near-interface oxygen vacancy in a-HfO2/a-In2O3, in the amorphous In2O3, 1.3 Å away from interface 1
functional: HISS
remark: one site in one model; shallow levels aren't counted; a nearby site is lower; a lower state of another sort isn't counted; a lower structure may be missing
lowest-formation-energy charge state across the whole amorphous In2O3 band gap: 2 e